DFT results

formula & case & theory & remark & mean absolute nuclear quadrupole coupling constant C_Q of indium-115 across 8 sites where that atom is indium [MHz] & ¹¹⁵In C_Q magnitude (min. of 8 In sites) [MHz] & magnitude of the ¹¹⁵In NQCC C_Q, highest of 8 In-occupied sites [MHz] & 1σ spread in the magnitude of C_Q(¹¹⁵In) across 8 In sites [MHz] \\
\hline
amorphous 4:2:3 indium-gallium-zinc oxide & nearest metal to an H on metal at an O vacancy holding two H (charge 0) & LAK on r2SCAN geometries & such values missed their lab check, which had only other elements; a learned potential made the glass & 218 & 74 & 300 & 80 \\